Crystal	System	Method	Remark	C_Q (e²qQ/h) of ¹⁷O [MHz]
a-InGaZnO4	O atom (bonded to 1 In, 1 Ga and 2 Zn; 3.21 Å from the defect) at interstitial H (charge -1; as a hydroxyl; nearest metals Zn at 2.6 Å, Zn at 2.7 Å, In at 2.7 Å, In at 2.9 Å and Zn at 3.4 Å)	HSE06 on r2SCAN geometries	such values missed their lab check; a learned potential made the glass; it may ionize in a larger cell; metals trap two of the electrons, and in HSE06 such forms are almost never as stable as charge +1	3.70